DFT results

* Fe11Cr6Zr2 in R-3m: PBE E_f 0.04 eV atom⁻¹